Simulation summary

Q: What does r²SCAN+U fit to orders give for Li2O5V3 [P4_2/m, tetragonal] (transition: Néel)?
A: The T_N^MF (total-energy mapping) is 810 K, the Curie-Weiss temperature from energy mapping is -773 K, the magnon band width W_mag (fit to spin configurations) is 215 meV and the spin-wave speed c from a spin model fitted to the energies of magnetic orderings is 50.7 km/s.

Task: estimate the r²SCAN fit to orders result for Li2AuF6 [P42/mnm] (transition: Néel).
Answer: T_N^MF (total-energy mapping) 114 K, Curie-Weiss temperature from energy mapping -114 K, magnon band width W_mag (fit to spin configurations) 59 meV and spin-wave speed c from a spin model fitted to the energies of magnetic orderings 42.9 km/s

Q: What does r²SCAN fit to orders give for B2K3Nb2O12Os [Ima2, orthorhombic] (transition: Néel)?
A: The T_N^MF (total-energy mapping) is 345 K, the Curie-Weiss temperature from energy mapping is -470 K, the magnon band width W_mag (fit to spin configurations) is 49 meV and the spin-wave speed c from a spin model fitted to the energies of magnetic orderings is 26.4 km/s.

Task: estimate the r²SCAN+U+rVV10 fit to orders result for α-Fe2O3 [R-3c] (transition: Néel).
Answer: T_N^MF (total-energy mapping) 1043 K, Curie-Weiss temperature from energy mapping -1070 K, magnon band width W_mag (fit to spin configurations) 112 meV and spin-wave speed c from a spin model fitted to the energies of magnetic orderings 33.9 km/s
Experiment gives it a Curie-Weiss temperature of -2940 K (α, from susceptibility well above the Néel temperature).

Q: What does r²SCAN+U fit to orders give for Fe2O5V [C2/c, monoclinic] (transition: Néel)?
A: The T_N^MF (total-energy mapping) is 422 K, the Curie-Weiss temperature from energy mapping is -188 K, the magnon band width W_mag (fit to spin configurations) is 59 meV and the spin-wave speed c from a spin model fitted to the energies of magnetic orderings is 15.1 km/s.

Q: What does r²SCAN fit to orders give for monoclinic CrS (transition: Néel)?
A: The T_N^MF (total-energy mapping) is 673 K, the Curie-Weiss temperature from energy mapping is -411 K, the magnon band width W_mag (fit to spin configurations) is 118 meV and the spin-wave speed c from a spin model fitted to the energies of magnetic orderings is 31.0 km/s.
In experiments on it, the Curie-Weiss temperature is -695 K.

Q: What does r²SCAN+U fit to orders give for FeO2Rb [Pna2_1, orthorhombic] (transition: Néel)?
A: The T_N^MF (total-energy mapping) is 1329 K, the Curie-Weiss temperature from energy mapping is -1410 K, the magnon band width W_mag (fit to spin configurations) is 136 meV and the spin-wave speed c from a spin model fitted to the energies of magnetic orderings is 43.3 km/s.